reaction IrH* + H* → Ir* + H2* on Ir(111)
functional: optB88-vdW//rev-vdW-DF2
remark: the same calculation in rev-vdW-DF2 missed its lab check; probably too high; no saddle, and the path may rise further; the top lies below the separated reactants or products
Ea along the proposed path (from separately adsorbed reactants): 0.92 eV

Ga2Cl6 adsorbate on the (101) surface of α-cristobalite SiO2 with a single silanol coverage of 4.9 per nm², associative (non-dissociative) adsorption at 0.61 nm⁻²
functional: ωB97M-V//r2SCAN+rVV10
remark: the same calculation in r2SCAN+rVV10 missed its lab check; partly dissociated, with a bond stretched by over 18%
binding energy to the surface (negative if bound): -1.19 eV

In-Zn-O in the amorphous phase (In:Zn at. ratio 1:2), In atom (bonded to 6 O; 2.47 Å from the defect) at interstitial H (charge -1; as H on metal; nearest metals Zn at 1.6 Å, In at 2.3 Å, In at 2.5 Å, Zn at 2.8 Å and In at 3.1 Å)
functional: DFT (r2SCAN)
remark: not checked against measurements; a learned potential made the glass; the structure isn't a minimum in HSE06; usually not the lowest form at this charge; includes a lasting rearrangement of the glass; without the cell's charged background, about 0.2 eV higher per unit of positive charge; with the core hole its sign may differ
initial-state contribution to the In 1s binding energy shift from the average over In atoms in the defect-free film: 0.32 eV
initial-state indium 1s core-electron binding energy minus that of the same atom without the defect: 0.06 eV

InGaZnO4 (amorphous, quench rate = 270 K/ps), O atom (bonded to 2 In and 1 Zn; 3.36 Å from the defect) at an O vacancy (charge +2; the missing O was bonded to 2 In and 1 Ga; nearest metals Ga at 2.1 Å, In at 2.4 Å, In at 2.8 Å, Ga at 3.5 Å and In at 3.8 Å)
functional: DFT (r2SCAN)
remark: not checked against measurements; a learned potential made the glass; includes a lasting rearrangement of the glass; without the cell's charged background, about 0.2 eV higher per unit of positive charge; with the core hole its sign may differ
initial-state contribution to the O 1s binding energy shift from the average over O atoms in the defect-free film: -0.11 eV
initial-state oxygen 1s core-electron binding energy minus that of the same atom without the defect: 0.24 eV

H3PO4-induced splitting of Si(CH2SiH3)(OH)2-NHSiH3 (SiCN model cluster) at its Si–N bond under aqueous conditions, 3 additional explicit water molecules, 1 M etchant, associative mechanism
functional: PBE0-D3(BJ)/SMD//B3LYP-D4
remark: this method missed its lab check; ωB97M-V's Si-N barriers are far below those from measured etch rates
ΔG‡(25 °C, largest rise from reactants or any earlier minimum): 37.0 kJ/mol
log10(k_Eyring/s⁻¹) per bond at 25 °C with 1 mol/L etchant: 6.3

ZrO2 (polar orthorhombic, Pca2_1) co-doped with Gd on 3.12% and Sc on 3.12% of cation sites, with charge-compensating vacancies on 1.56% of the O sublattice, stress-free, one SQS (Zr30GdScO63), homogeneous switching, polar layers become spacers and spacers become polar
functional: HSE06 on r2SCAN+rVV10 geometries
remark: not checked against measurements
switching barrier Eb: 35.2 meV per formula unit

TiSi2 (Cmcm), vacant Si site (VSi), Si (4c), 1NN: Si, 2.51 Å
functional: DFT (r2SCAN)
defect relaxation volume (216-site supercell): -4.6 Å3
distance from the vacancy to the nearest Si atom: 2.40 Å

interstitial N in a stack of monoclinic HfO2(010) between W(110) electrodes with 5.6 more O per nm², d = 1.7 Å from the electrode's outermost plane, interface 1, 9.4×10¹³ cm^-2
functional: DFT (PBEsol)
remark: one site in one model; the defect moves or rebonds away from this site; only its sign was checked against measurements
ΔSBH for electrons (positive = increase in effective work function): 0.08 eV

amorphous SiBCN with 8 at.% H (Si28B24N54C8H10 model), reaction B-C + H2 → B-H + H-C of one molecule with one B-C bond, at one 1.57 Å bond picked as typical, with the attacked B bonded to 2 N and 1 C, and the leaving C to 2 B and 2 Si at angles of 108°, 113° and 114° to the bond, at the transition state
functional: r2SCAN+rVV10
remark: the glass is a bond-switching model; other bonds change too
imaginary-mode wavenumber with the rest of the host held rigid: 1123 1/cm
B–C distance (attacked atom to leaving atom): 1.96 Å
distance between the attacked B and the attacking H of the molecule: 1.29 Å
distance between the molecule's attacking and transferred hydrogen atoms: 1.05 Å
distance between the leaving C and the transferred H: 1.46 Å

layered hexagonal polymorph of GaN (kept unbuckled) with magnesium on 12.5% of the metal sites and 4.17% of the nitrogen sites vacant for charge balance, zero stress, one Ga42Mg6N46 special quasirandom structure (SQS)
functional: DFT-LDA
remark: not checked against measurements
energy relative to the wurtzite phase: 352.8 meV per formula unit

single In atom on S-deficient freestanding monolayer 1T-SnS2, one S atom removed from the top surface, relaxed adsorption geometry, approach from above
functional: r2SCAN+rVV10
net Bader charge of In: 0.61 e
site-projected moment of In (Hirshfeld scheme): 0.00 μ_B
total magnetisation: 1 μ_B
d_min(In–S): 2.89 Å
d_min(In–Sn): 3.05 Å

V_O defect in amorphous In-Ga-Zn oxide, In/Ga/Zn = 2/1/3, simulation cell of 162 atoms, sample ID 4, Fermi level at the conduction band bottom, energies vs. ½O2
functional: HISS
remark: a learned potential made the glass; not checked against measurements
defect formation energy at the lowest-energy site, q = 0: 2.81 eV

amorphous Ga-Zn oxide (Ga:Zn = 1:5), O vacancy holding one H (charge 0; as H on metal; the missing O was bonded to 1 Ga and 3 Zn; nearest metals Ga at 1.6 Å, Zn at 2.0 Å, Zn at 2.1 Å, Zn at 2.8 Å and Ga at 3.2 Å)
functional: HSE06 on r2SCAN geometries
remark: not checked against measurements; a learned potential made the glass; this form is never the stable one in HSE06
standard deviation of the full EPR spectrum due to In, Ga and H hyperfine splittings: 52.0 mT
standard deviation of the complete electron paramagnetic resonance line shape from hyperfine coupling to all indium, gallium and hydrogen nuclei but the single largest contributor: 3.8 mT
effective fraction of the ~150-atom cell over which the spin is delocalised (participation ratio): 0.047

amorphous In-Zn oxide (In:Zn = 1:1), O atom (bonded to 1 In and 2 Zn; 3.82 Å from the defect) at an O vacancy holding two H (charge +2; as one H on metal and a hydroxyl; the missing O was bonded to 4 In; nearest metals In at 1.9 Å, In at 2.2 Å, In at 2.3 Å, In at 2.3 Å and Zn at 3.5 Å)
functional: HSE06 on r2SCAN geometries
remark: such values missed their lab check; a learned potential made the glass
¹⁷O quadrupolar coupling constant C_Q: 3.28 MHz

Cl substituting for one Ru atom 3.9 Å beneath the stepped Ru(10-15) surface
functional: r2SCAN+rVV10 on rescaled rev-vdW-DF2 geometries
remark: the same calculation in rev-vdW-DF2 missed its lab check on pure metals
energy to replace one ruthenium atom with chlorine, referred to gaseous HCl less half a molecule of H2 and to solid ruthenium: 4.46 eV

free-standing (001) slab of monoclinic (P21/c) HfO2 with 4 cation layers, nothing adsorbed on either face
functional: HSE06 on r2SCAN+rVV10 geometries
remark: not checked against measurements; the k-mesh can miss a band edge
electron affinity measured from the bulk EC to the mean of the two surface vacuum levels: 2.87 eV

O vacancy occupied by a single H atom in amorphous In-Ga-Zn-O (In:Ga:Zn = 1:3:6), Zn–H–Zn bridge in charge state 0, bonds of 1.63 and 1.69 Å, min. H···O separation 2.59 Å
functional: DFT (r2SCAN)
remark: a learned potential made the glass
H Bader charge: -0.42 e

a-WO3 with 4.1 OH/nm² (W native oxide model), tricarbonyl(trimethylenemethane)ruthenium adsorbed on a full inhibitor layer of trimethoxy(propyl)silane (bound by Si(nPr)(OMe)3 + H* → SiC5H13O2* + CH4O; 2.0 per nm²), less one molecule per cell,, 10 Pa gas pressure, 1.46 nm² cell
functional: transition-state theory on optB88-vdW//r2SCAN+rVV10
remark: not checked against measurements; one patch of a glass that a learned potential made; with estimated vibrations
log10(θ) at adsorption-desorption equilibrium for the intact molecule, 250 °C, reactions ignored: -4.3

Li13Sn5 (P-3m1), r²SCAN geometry
functional: HSE06 + Boltzmann transport with a constant mean free path
remark: the same calculation in r2SCAN missed its lab check; so anisotropic that a polycrystal's value can lie far from the mean
apparent carrier conc. n_Hall at 295 K (from magnitude of avg. RH): 1.49 ×10²² cm⁻³
μH(295 K) per nm of mean free path: 1.63 cm²/(V s)

GaN, Tc substituting for Ga, most stable geometry for each charge state
functional: DFT (r2SCAN)
remark: not checked against measurements
relaxation volume in charge state 0: 3.9 Å3
slope of the defect formation energy versus biaxial strain in the (001) plane (tensile positive) for charge state 0: -101 meV/%
formation energy change per unit tensile strain under [100] uniaxial stress, defect charge 0: -34 meV/%

neutral H atom interacting with a neutral W atom in vacuum, collision: head-on, energy: CM frame, electronic state: lowest found
functional: scalar-relativistic r2SCAN
remark: not checked against measurements; lacks spin-orbit coupling, which matters here
closest-approach distance at 1 eV: 1.194 Å
closest-approach distance at 3 eV: 1.118 Å
closest-approach distance at 10 eV: 0.961 Å
closest-approach distance at 30 eV: 0.765 Å
closest-approach distance at 100 eV: 0.544 Å

hydroxylated m-ZrO2(-111) with 4.5 bridging OH groups per nm², reaction O-Hf(C5H5)(NMe2)2* + H2O → O-Hf(C5H5)(NMe2)(OH)* + HNMe2 (co-reactant's ligand exchange; following O-H* + HfCp(NMe2)3 → O-Hf(C5H5)(NMe2)2* + HNMe2; the grafted Hf is bonded to two O of the surface), surface cell area 1.33 nm²
functional: transition-state theory on HSE06-D3(BJ)//r2SCAN+rVV10
remark: r2SCAN+rVV10 missed its lab check on barriers; a higher saddle may lie on the way; the barrier may be largely the molecule's release from another site
log10 r (r in s⁻¹ per free site), from the gas phase at 1 Torr and 300 °C: 3.3
log10 r (r in s⁻¹ per free site), from the gas phase at 1 Torr and 400 °C: 3.0
log10 of the rate constant in s⁻¹ from the adsorbed state at 100 °C: 0.0
log10 of the rate constant in s⁻¹ from the adsorbed state at 200 °C: 2.6
log10 of the rate constant in s⁻¹ from the adsorbed state at 300 °C: 4.4
log10 of the rate constant in s⁻¹ from the adsorbed state at 400 °C: 5.6

the gas-phase dissociative electron attachment e⁻ + SiCl2I2 → SiClI2 + Cl⁻
functional: B2GP-PLYP-D3(BJ)//ωB97X-D3(BJ)
remark: not checked against measurements
reaction threshold energy from thermochemistry at 0 K: 0.82 eV

gaseous GeMe2F⁻, singlet, anion of: fluorodimethylgermanium
functional: ωB97X-D3(BJ)
Ge–C distance (center to ligand): 2.032 Å
Ge–F distance: 1.864 Å
bond angle ∠(C–Ge–C): 94 deg
C-Ge-F bond angle: 95 deg